First-principles data

HISS predicts that carbon substituting for oxygen together with added hydrogen near the amorphous Al$_2$O$_3$/amorphous In$_3$GaZn$_2$O$_8$ interface (at a depth of 0.3 Å in amorphous Al$_2$O$_3$ from interface 1) (remark: one site in one model; one charge is only metastable; the glass itself may hold the carrier; includes a wider rearrangement of the stack; its depth differs with its charge; the same calculation in HSE06 missed its lab check) has a (+3/-1) charge transition level above the a-In$_3$GaZn$_2$O$_8$ VBM of 3.37 eV and a (+1/0) charge transition level above the a-In$_3$GaZn$_2$O$_8$ VBM of 3.99 eV.
TASK gives C on O's site with added H near the interface of amorphous HfO2 on amorphous In3GaZn2O8 (2.5 Å into the amorphous In3GaZn2O8 from interface 1) (remark: one site in one model; the glass itself may hold the carrier; the passivant doesn't stay bonded at the defect; includes a wider rearrangement of the stack; its depth differs with its charge; the same calculation in HSE06 missed its lab check) a (+7/+5) charge transition level above the a-In$_3$GaZn$_2$O$_8$ VBM of 1.45 eV, a (+5/+3) charge transition level above the a-In$_3$GaZn$_2$O$_8$ VBM of 1.71 eV and a (+3/-1) charge transition level above the a-In$_3$GaZn$_2$O$_8$ VBM of 1.62 eV.